DFT results

## shannonite dilead oxycarbonate
HSE06 results
computed direct gap Eg^dir: 4.56 eV

## monoclinic Rb2NaZn2H5C4O14 in P21/c
r²SCAN results
computed direct gap Eg^dir: 4.91 eV

## tetragonal Cu2AlBS4 in I-4
HSE06 results
computed direct gap Eg^dir: 2.98 eV

## monoclinic Sc2Ti2O7 in C2/m
HSE06 results
computed direct gap Eg^dir: 5.57 eV

## V3MoO6 in R3
HSE06 results
computed direct gap Eg^dir: 1.80 eV
ρ: 5.50 g/cm^3
decomposition energy (negative if stable): 23 meV/atom

## orthorhombic Ga2GeO5 in Pnnm
HSE06 results
computed direct gap Eg^dir: 4.48 eV

## Zn4MnTe4Se in I-4
HSE06 results
computed direct gap Eg^dir: 2.44 eV

## rhombohedral KYTe2 in R-3m
HSE06 results
computed direct gap Eg^dir: 3.02 eV

## Tl2PbS2 in P-3m1
HSE06 results
computed direct gap Eg^dir: 0.76 eV
computed Eg (with SOC): 0.00 eV

## triclinic ordered Hf0.5Zr0.5O2 in P-1
r²SCAN results
computed direct gap Eg^dir: 4.34 eV

## MgCd3Te4 in P-4m2
HSE06 results
computed direct gap Eg^dir: 1.95 eV

## orthorhombic Cd2BeO3 in Cmc21
r2SCANh results
computed direct gap Eg^dir: 2.22 eV
computed Eg (with SOC): 1.96 eV
ρ: 6.52 g/cm^3
decomposition energy (negative if stable): 83 meV/atom

## tetragonal lithium calcium silicate in I-42m
HSE06 results
computed direct gap Eg^dir: 7.73 eV

## scheelite-type strontium molybdate
HSE06 results
computed direct gap Eg^dir: 5.23 eV
computed Eg (with SOC): 5.23 eV

## trigonal ordered CdSe0.5S0.5 in P3m1
HSE06 results
computed direct gap Eg^dir: 1.72 eV

## Fe2WO6 in P42/mnm
HSE06 results
computed direct gap Eg^dir: 3.28 eV
computed Eg (with SOC): 3.20 eV

## rhombohedral ScSbSe3 in R3m
HSE06 results
computed direct gap Eg^dir: 1.27 eV
computed Eg (with SOC): 1.02 eV

## orthorhombic bismuth metasilicate in Cmc21
HSE06 results
computed direct gap Eg^dir: 4.04 eV
computed Eg (with SOC): 3.66 eV

## tellurantimony (antimony(III) telluride), without spin polarization
r2SCAN+rVV10 results
computed direct gap Eg^dir: 0.29 eV

## orthorhombic ordered Mg0.5Zn0.5S in Pna21
HSE06 results
computed direct gap Eg^dir: 4.03 eV

## monoclinic AcVO4 in P21/c
r2SCAN+U results
computed direct gap Eg^dir: 4.19 eV

## orthorhombic Rb2ZnSnSe4 in Fddd
HSE06 results
computed direct gap Eg^dir: 2.70 eV
computed Eg (with SOC): 2.63 eV

## monoclinic Cu2CdSiTeS3 in Cm
HSE06 results
computed direct gap Eg^dir: 1.83 eV
computed Eg (with SOC): 1.73 eV

## BaBe2Si2O7 in Pmn21
HSE06 results
computed direct gap Eg^dir: 7.98 eV
computed Eg (with SOC): 7.64 eV

## triclinic Zn4Sn3WP16O48 in P1
HSE06 results
computed direct gap Eg^dir: 3.24 eV

## cubic Bi3Al5O12 in Ia-3d
HSE06 results
computed direct gap Eg^dir: 4.59 eV

## rhombohedral ordered Sr0.5Ca0.5O in R-3m
HSE06 results
computed direct gap Eg^dir: 5.19 eV
computed Eg (with SOC): 4.92 eV

## trigonal Ca2Ga2Se5 in P-3m1
HSE06 results
computed direct gap Eg^dir: 0.88 eV
computed Eg (with SOC): 0.73 eV

## HP-bismuth(III) oxide
HSE06 results
computed direct gap Eg^dir: 2.58 eV
computed Eg (with SOC): 2.45 eV
experiment: Bi2O3 (phase not stated): band gap = 2.8 eV (300 K, direct); Bi2O3 (β, tetragonal, P-421c): band gap = 2.58 eV

## monoclinic ZnSnO2 in C2/m
HSE06 results
computed direct gap Eg^dir: 2.81 eV
computed Eg (with SOC): 2.39 eV

## orthorhombic SrYGa3O7 in Cmm2
HSE06 results
computed direct gap Eg^dir: 4.96 eV
computed Eg (with SOC): 4.95 eV

## NdVO3 in Pnma
HSE06 results
remark: 4f levels left out
computed direct gap Eg^dir: 2.81 eV